| compound | space group | system | method | calculated energy band gap [eV] |
|---|---|---|---|---|
| CsZnIrCl6 | P312 | - | HSE06 hybrid DFT | 3.91 |
| Bi2NaLiSe4 | P2/m, no. 10 | - | HSE06 hybrid DFT | 1.69 |
| Mn4TaTi3 | Fmmm, no. 69 | - | HSE06 hybrid DFT | 0.00 |
| RhMgCa2O6 | R-3, no. 148 | on the lattice of Sr2MgRhO6 | GGA-PBEsol | 0.00 |
| GaAl3Ca2Te8 | C2, no. 5 | - | PBEsol0 | 3.43 |
| C5H5ClIAs | P21/m, no. 11 | - | r2SCAN meta-GGA | 2.72 |
| Ga2In2Sb3As | R3m, no. 160 | - | GGA-PBEsol | 0.00 |
| TaNb6WC4 | P3m1 | at 4 GPa | HSE06 hybrid DFT | 0.00 |
| Sn2AgAuCo | P3m1, no. 156 | no spin | DFT-LDA | 0.00 |
| Ba2HgSbBi | Cmc21, no. 36 | +0.75% biaxial strain in the (001) plane | N12 | 0.00 |
| CoPd3In2 | Cm | - | HSEsol | 0.00 |
| Al2In3P3Sb2 | Imm2, no. 44 | - | GGA-PBEsol | 0.47 |